Crystal; Case; Theory; Remark; Shortest Br(adsorbate)–Cu(surface) bond length [Å]; Distance from Br to the farthest surface Cu atom bonded to it [Å]; Vertical offset Δz from the highest non-H atom of the pre-adsorption surface [Å]
bare Cu(111); "Br atom (bonded to 3 Cu of the surface; one of 2 alike) of reacted SnBr4 (split into Br2Sn (on Cu) and 2 × Br (on Cu)), coverage 1.14 per nm²"; r²SCAN+rVV10; other products may be lower; 2.49; 2.55; 2.1